## Co5CrAs (space group No. 123), point defect Rh_Co (12-fold site), 1-in-20 replacement
DFT-PBEsol results
electronic density of states near the Fermi level (within about 0.4 eV): 1.043 states/eV per atom
spin polarization ratio near the Fermi energy: -17.32 %
net μ_spin per cell: 4.125 μB
max. atomic spin moment m_s: 0.744 μB

## (010) BaHOBr surface (space group No. 62), 4.3 Å thin film
DFT (LDA) results
remark: doubtful: it includes the strain energy of another functional's geometry
surface energy σ: 0.40 J/m²

## Sn3Pb5Te8 (space group No. 65), point defect V_Sn^{×} (site 2 of 2), 32-atom cell, μ_i = μ_i(pure element)
DFT-PBEsol results
defect formation enthalpy ΔH_f: 1.49 eV

## Zn4YCa (space group No. 71)
PET-OMat-S (machine-learned potential) results
incompressibility: 51 GPa

## Ga3Co2Sr (space group No. 63), point defect Ni_Co, 1-in-8 replacement
r2SCAN+rVV10 results
electronic density of states near the Fermi level (within about 0.4 eV): 0.648 states/eV per atom

## ZnLiFrSe2 (space group No. 119)
hybrid DFT (HSE06) results
hole conductivity effective mass (directional harmonic mean): 0.517 m_0

## (100) ordered Sn0.8Ge0.2Te surface (space group No. 79), 14.7 Å thin film
HSEsol results
remark: doubtful: the k-mesh, or the interpolation on it, may be too coarse
E_vac − E_VBM: 4.53 eV

## (100) AlNi5Pt6 surface (space group No. 12), 12.9 Å thin film
BEEF-vdW results
remark: doubtful: it includes the strain energy of another functional's geometry
surface energy σ: 1.56 J/m²